Simulation summary

At the PBEsol level, rhombohedral CdCrS₂ (R3m) shows a V/N of 22 A^3/atom.